| Formula | Symmetry | observed | Method | Result |
|---|---|---|---|---|
| InAlPAs | Cm | - | HSE | unit-cell parameter a 13.55 Å; lattice parameter b 4.089 Å; length of lattice vector c 7.083 Å; crystallographic density Dx 4.256 g/cm^3; average nearest-neighbor distance 2.439 Å; conventional-cell β 99.99 degrees |
| rhombohedral iron(III) oxide | R3̄c | saturation moment per atom 0.002 μB (α (hematite), in a saturating field, along perpendicular to [111], weak ferromagnetic moment of canted antiferromagnet) | vdW-DF2 | magnetization M 0.40 μ_B/atom |